r²SCAN run on monoclinic cerium hafnium silicide CeHf3Si4 (Pm, monoclinic), +1% uniaxial strain along [100] finished: unit-cell parameter a = 5.419 angstrom, cell parameter along the b axis = 3.798 angstrom, lattice parameter c = 7.172 angstrom, density = 8.865 g/cm3, mean nearest-neighbour distance = 2.616 angstrom, shortest Ce nearest-neighbour distance = 2.846 angstrom